First-principles data

| Compound | Space group | Theory | net spin moment [μB/atom] |
|---|---|---|---|
| monoclinic Al<sub>5</sub>Fe<sub>6</sub>Nb | P2/m | r2SCAN | 0.0 |
| triclinic F<sub>24</sub>O<sub>32</sub>Te<sub>15</sub> | P1 | HSE06 | 0.0 |
| monoclinic Fe<sub>8</sub>H<sub>6</sub>O<sub>15</sub> | Pm | r2SCAN+U+rVV10 | 0.0 |
| AgNOF4 | P21/m | r2SCAN | 0.0 |
| AlNbIrTe5 | P1 | r2SCAN+rVV10 | 0.0 |
| monoclinic MoO<sub>6</sub>SiSr | Pc | r2SCAN | 0.0 |
| cubic Co<sub>2</sub>Mg<sub>3</sub>Ru | Fd-3m | r2SCAN | 0.6 |
| orthorhombic F<sub>7</sub>InPd<sub>2</sub> | P2<sub>1</sub>2<sub>1</sub>2 | r2SCAN | 0.0 |
| orthorhombic CrLiO<sub>2</sub> | Cmc2<sub>1</sub> | r2SCAN+U | 0.0 |
| trigonal C<sub>4</sub>Mn<sub>2</sub>V<sub>3</sub> | P-3m1 | r2SCAN | 0.5 |
| BiIrO3 | P21/m | r2SCAN+rVV10 | 0.0 |
| orthorhombic FeO<sub>4</sub>Ta | Pmc2<sub>1</sub> | r2SCAN | 0.0 |